DFT results

Crystal; Symmetry; Functional; Result
VNiAl₂; P4/mmm; r²SCAN; "imaginary dielectric function ε2 (interband only) at 0.5 eV 24; imaginary dielectric function ε2 (interband only) at 0.75 eV 21; imaginary dielectric function ε2 (interband only) at 1 eV 28; imaginary dielectric function ε2 (interband only) at 1.25 eV 33; imaginary dielectric function ε2 (interband only) at 1.5 eV 37; imaginary dielectric function ε2 (interband only) at 2 eV 27"
Sc₅MgRu₄; P4/mmm; r²SCAN; "imaginary dielectric function ε2 (interband only) at 0.5 eV 60; imaginary dielectric function ε2 (interband only) at 0.75 eV 30; imaginary dielectric function ε2 (interband only) at 1 eV 13; imaginary dielectric function ε2 (interband only) at 1.25 eV 9.0; imaginary dielectric function ε2 (interband only) at 1.5 eV 11; imaginary dielectric function ε2 (interband only) at 2 eV 13"
La6SbP2Se3; C2/m; r2SCAN+rVV10; "imaginary dielectric function ε2 (interband only) at 3 eV 5.6; imaginary dielectric function ε2 (interband only) at 5 eV 7.5"
Pd₂SbTe₃; P3̄m1; r²SCAN; "imaginary dielectric function ε2 (interband only) at 3 eV 7.7; imaginary dielectric function ε2 (interband only) at 5 eV 3.5"
CrFe₂Zn; Cmmm; r²SCAN; "imaginary dielectric function ε2 (interband only) at 0.5 eV 74; imaginary dielectric function ε2 (interband only) at 0.75 eV 55; imaginary dielectric function ε2 (interband only) at 1 eV 40; imaginary dielectric function ε2 (interband only) at 1.25 eV 34; imaginary dielectric function ε2 (interband only) at 1.5 eV 25; imaginary dielectric function ε2 (interband only) at 2 eV 24"
Mg5IrAu; P4/mmm; r²SCAN; "imaginary dielectric function ε2 (interband only) at 3 eV 11; imaginary dielectric function ε2 (interband only) at 5 eV 2.7"
Ni₂CuGa; P4/mmm; r²SCAN; "imaginary dielectric function ε2 (interband only) at 0.5 eV 55; imaginary dielectric function ε2 (interband only) at 0.75 eV 90; imaginary dielectric function ε2 (interband only) at 1 eV 55; imaginary dielectric function ε2 (interband only) at 1.25 eV 38; imaginary dielectric function ε2 (interband only) at 1.5 eV 27; imaginary dielectric function ε2 (interband only) at 2 eV 17"
Ca₄Ag₃In; Pmm2; r²SCAN; "imaginary dielectric function ε2 (interband only) at 3 eV 3.4; imaginary dielectric function ε2 (interband only) at 5 eV 3.6"
CaScIn₂; P4/mmm; r²SCAN; "imaginary dielectric function ε2 (interband only) at 0.5 eV 12; imaginary dielectric function ε2 (interband only) at 0.75 eV 27; imaginary dielectric function ε2 (interband only) at 1 eV 22; imaginary dielectric function ε2 (interband only) at 1.25 eV 23; imaginary dielectric function ε2 (interband only) at 1.5 eV 21; imaginary dielectric function ε2 (interband only) at 2 eV 25"
NiAsP; Pmn2₁; r²SCAN; "imaginary dielectric function ε2 (interband only) at 3 eV 26; imaginary dielectric function ε2 (interband only) at 5 eV 8.8"
CaRhSi; P21/c; r²SCAN; "imaginary dielectric function ε2 (interband only) at 0.5 eV 50; imaginary dielectric function ε2 (interband only) at 0.75 eV 40; imaginary dielectric function ε2 (interband only) at 1 eV 36; imaginary dielectric function ε2 (interband only) at 1.25 eV 23; imaginary dielectric function ε2 (interband only) at 1.5 eV 18; imaginary dielectric function ε2 (interband only) at 2 eV 15"
Ac₂Rh₂I; P6̄m2; r2SCAN+rVV10; "imaginary dielectric function ε2 (interband only) at 0.5 eV 1.4; imaginary dielectric function ε2 (interband only) at 0.75 eV 6.3; imaginary dielectric function ε2 (interband only) at 1 eV 11; imaginary dielectric function ε2 (interband only) at 1.25 eV 26; imaginary dielectric function ε2 (interband only) at 1.5 eV 26; imaginary dielectric function ε2 (interband only) at 2 eV 18"
Sr₂Ni₃RhSn₄; P4̄m2; r²SCAN; "imaginary dielectric function ε2 (interband only) at 3 eV 7.2; imaginary dielectric function ε2 (interband only) at 5 eV 5.9"
LaAu2Si2; I4/mmm; r²SCAN; "imaginary dielectric function ε2 (interband only) at 3 eV 16; imaginary dielectric function ε2 (interband only) at 5 eV 7.2"
La₅Ag₂Au₅; C2/m; r²SCAN; "imaginary dielectric function ε2 (interband only) at 3 eV 6.1; imaginary dielectric function ε2 (interband only) at 5 eV 7.9"
Ti₄FeIr; P4/mmm; r²SCAN; "imaginary dielectric function ε2 (interband only) at 3 eV 21; imaginary dielectric function ε2 (interband only) at 5 eV 11"
Zr₃Pd₄Cu₂; C2/m; r²SCAN; "imaginary dielectric function ε2 (interband only) at 0.5 eV 34; imaginary dielectric function ε2 (interband only) at 0.75 eV 28; imaginary dielectric function ε2 (interband only) at 1 eV 25; imaginary dielectric function ε2 (interband only) at 1.25 eV 22; imaginary dielectric function ε2 (interband only) at 1.5 eV 16; imaginary dielectric function ε2 (interband only) at 2 eV 19"
PdPt₂Cu₅; I4/mmm; r²SCAN; "imaginary dielectric function ε2 (interband only) at 3 eV 9.3; imaginary dielectric function ε2 (interband only) at 5 eV 4.8"
ZrTiZnN; Cmcm; r²SCAN; "imaginary dielectric function ε2 (interband only) at 3 eV 13; imaginary dielectric function ε2 (interband only) at 5 eV 8.2"
Ni₂AuSe₄; P1̄; r²SCAN; "imaginary dielectric function ε2 (interband only) at 3 eV 5.4; imaginary dielectric function ε2 (interband only) at 5 eV 5.6"
CdZnAsBr; R3m; r2SCAN+rVV10; "imaginary dielectric function ε2 (interband only) at 0.5 eV 1.1; imaginary dielectric function ε2 (interband only) at 0.75 eV 0.67; imaginary dielectric function ε2 (interband only) at 1 eV 0.48; imaginary dielectric function ε2 (interband only) at 1.25 eV 0.39; imaginary dielectric function ε2 (interband only) at 1.5 eV 0.31; imaginary dielectric function ε2 (interband only) at 2 eV 2.0"
La₂MgAu₃Ga₄; P4̄m2; r²SCAN; "imaginary dielectric function ε2 (interband only) at 3 eV 11; imaginary dielectric function ε2 (interband only) at 5 eV 7.4"
Y₂Zn₃Al; Cm; r²SCAN; "imaginary dielectric function ε2 (interband only) at 3 eV 12; imaginary dielectric function ε2 (interband only) at 5 eV 7.8"
CaY₃S₄; Pmmm; r²SCAN; "imaginary dielectric function ε2 (interband only) at 3 eV 0.76; imaginary dielectric function ε2 (interband only) at 5 eV 3.8"